| crystal | space group | functional | volume per atom [Å³/atom] |
|---|---|---|---|
| ordered In$_{0.5}$Al$_{0.5}$P$_{0.25}$As$_{0.75}$ | R3m | CHGNet 0.3.0 (machine-learned potential) | 21.0 |